Computed values

SrTcO3, slab cut parallel to the (110) plane, about 10 Å thick, orientation given in the ordered crystal's axes, with selenium in place of the outermost oxygen by DFT-LDA -> ionization energy 4.60 eV
zinc-blende CdSe (F-43m), C substituting for Se, 1 in 16 by r2SCAN meta-GGA -> net spin moment of the cell 2 μB
Ti3B4 (C2/m), Al at the B position (Al(B)) (3-fold site), 1 in every 20 substituted by HSE06 hybrid DFT -> substitution energy 4.05 eV
TaPt4 (I4/m) by DFT (PBEsol) -> volume 15.3 Å³/atom
BaAgAuS2 (C2/m), neutral Au monovacancy (V(Au)), 30-atom supercell, elemental reference states by PET-MAD-S 1.6 (machine-learned potential) -> formation energy 0.61 eV
Cs2GeCl5Br (I4mm), (100) surface, 14.7 Å thick film by HSE06 hybrid DFT -> calculated smallest direct gap 3.286 eV
YRhAu2 (I-4m2), (100) surface, 10.4 Å thick film by HSE06 hybrid DFT -> work function 3.77 eV
HfTi2SiO8 (Cmm2), (100) surface, 9.6 Å film by HSE06 hybrid DFT -> ionization energy 8.37 eV
MgYIn (P31m), Al at the Mg position (Al(Mg)), 1 in every 9 substituted by DFT (PBEsol) -> lattice constant a 7.420 Å, lattice constant c 4.605 Å, mean distance from the doped site to its 12 nearest neighbours 3.228 Å, change in volume per atom -0.941 %
PbCd3Se2Te2 (Pm), neutral Cd monovacancy (V(Cd)) (site 1 of 3), 32-atom supercell by RS-DDH -> calculated widest gap near the Fermi level 1.404 eV, calculated gap between filled and empty levels 1.404 eV
Ti4NiGaN2 (P-6m2), Ge substituting for Ga, 1 in 4 by DFT (PBEsol) -> substitution energy -0.27 eV
CdHg2Se2Te (Cmc21), (100) surface, 19.8 Å thick film by DFT-LDA (remark: doubtful: it includes the strain energy of another functional's geometry) -> surface energy 0.25 J/m2